- NaAcTe2 (space group R-3m), neutral Li interstitial (Li_i), 28-atom cell: DFT (r2SCAN) calculated max. energy gap near E_F 2.056 eV, calculated E_LUMO − E_HOMO 0.000 eV
- GeSb2SeTe3 (space group Pm): rev-vdW-DF2 calculated smallest direct gap 0.314 eV